Calculated properties

Sr2ScSbO6 [I4/m] | HSE06 | calculated least direct gap 5.65 eV | calculated band gap with spin-orbit coupling 5.65 eV | calculated least direct gap with spin-orbit coupling 5.65 eV
tetragonal Ta2Co2Pd [#127] | r2SCAN (remark: metallic, and in good metals electrons carry most of the heat) | bulk over shear modulus 2.05 | longitudinal sound speed 5.17 km/s | transverse sound speed 2.81 km/s | mean sound speed 3.14 km/s | Debye temperature 386 K | minimum lattice thermal conductivity 1.0 W/(m K)